Simulation summary

PbAlF5 in P4/nmm by HSE06 → computed E<sub>g</sub> 5.8 eV
NaLuW2O8 in C2/c by HSE06 → magnetization M 0.0 μ_B/atom
Nb3B8 in C2/m by PBE → D<sub>calc</sub> 5.67 g/cc, decomposition energy ΔE<sub>d</sub> (compound minus competing phases) 56 meV atom⁻¹, cohesive energy 7.02 eV atom⁻¹, DOS at the Fermi level 0.24 per eV per atom
Fe<sub>4</sub>Tl<sub>3</sub>F<sub>13</sub> in I4/mmm by HSE06 → computed E<sub>g</sub> 0.0 eV